Calculated properties

| formula | space group | case | method | remark | result |
|---|---|---|---|---|---|
| Zn4Te3Se | P-43m | - | r2SCAN+rVV10 | - | formation energy -0.59 eV/atom |
| BaTeS3 | Pnma | interstitial Ba | r2SCAN+rVV10 with HSE06 band edges | further charges may be stable | zero-phonon line for electron capture in charge state +1 1.42 eV; lattice relaxation energy for electron capture by the +1 charge state 0.67 eV; ⟨ħω⟩ (e⁻ capture, initial q = +1) 18 meV; Huang–Rhys factor (lower bound) for electron capture in the +1 charge state 36.9; classical barrier for electron capture by multiphonon emission at a center of charge +1 0.21 eV; vertical emission energy for radiative electron capture by the +1 state 0.75 eV |
| wurtsalt ZnZrN₂ | - | cobalt substitutional on zirconium (CoZr), equilibrated with the crystal's decomposition phases | r2SCAN with HSE06 band edges | - | midgap formation energy 2.91 eV |
| cubic Laves phase LaAl2 | Fd-3m | (111) surface, ending in half a plane of Al over La | r2SCAN | - | perpendicular relaxation of the outermost aluminum atoms away from the slab's central plane -0.18 Å |
| Rh2CoSn | I4/mmm | (101) surface, ending in half a plane of Co over Rh | r2SCAN | - | work function Φ 4.23 eV |
| Sr₂Cu₂O₅ | Pbam, orthorhombic | (010) slab, top layer O, then Sr | r2SCAN | - | E_surf 1.00 J/m² |
| Zr₃NiO | Cmcm, orthorhombic | (001) slab, top layer a half layer of O, then Zr | r2SCAN | - | work function Φ 3.13 eV |
| alpha-quartz silica | P3₂21, trigonal | magnesium substitutional on silicon (MgSi) | PBE0 | the host may rearrange around Mg_Si(0) | acceptor level (0/-) above Ev 2.54 eV |
| Ga₄NbO₈ | C2/m, monoclinic | - | r2SCAN | - | energy above the convex hull 32 meV per atom; atomization energy per atom 5.34 eV/atom; density 5.56 g/cc |
| Sr₅Bi₂O₂ | P4/mmm, tetragonal | (001) slab, top layer a half layer of Bi, then 2 Sr, from the bulk band edges | r2SCAN+rVV10 | - | EA 4.45 eV |
| Sr₇Hf(BO₃)₆ | R3̄, rhombohedral | - | r2SCAN | - | theoretical energy gap 5.00 eV |
| Ba₂Rh₂In₃ | C2/m, monoclinic | (010) slab, top layer Ba₂Rh₂In₃, then Ba₂Rh₂In₃ | r2SCAN | - | perpendicular relaxation of the outermost barium atoms away from the slab's central plane 0.43 Å; perpendicular relaxation of the outermost rhodium atoms away from the slab's central plane -0.40 Å |
| Y₂CuO₄ | Cmce, orthorhombic | (111) slab, top layer 2 O, then 2 Y, from the bulk band edges | r2SCAN | - | EA 4.31 eV |
| InTeSe | P2₁/c, monoclinic | - | r2SCAN+rVV10 | - | exfoliation energy normalised by in-plane area 19.9 meV Å⁻²; E_exf 78 meV per atom; depth of the monolayer valence band maximum below the vacuum level 5.52 eV |
| Sc₂TiO₅ | Cmc2₁, orthorhombic | (010) slab, top layer O, then O and ScTi, from the bulk band edges | HSE06 | - | VBM depth below vacuum 8.60 eV |
| silver indium sulfide (AgInS₂) | R3̄m, rhombohedral | neutral sulfur vacancy (VS), S-rich limit | r2SCAN | - | formation energy without structural relaxation 2.44 eV; variation of the total magnetic moment 0.0 μB |